When In2SeS (Pmn21) is calculated with PBEsol+D3(BJ) (remark: doubtful: it relaxed to a cell whose proportions differ from the given one's by over 8%), the mean atomic volume is 22.9 Å³/atom.
We ran DFT-PBEsol on VNi4Si10 (R-3m) and found that its mean atomic volume is 13.3 Å³/atom.
We ran DFT-PBE on InZnH$_{3}$ (Pm$\bar{3}$m, cubic) and found that its mean atomic volume is 11.6 Å³/atom.
When SnSi$_{5}$C$_{6}$ (P31m, trigonal) is calculated with DFT-PBE, the mean atomic volume is 11.3 Å³/atom.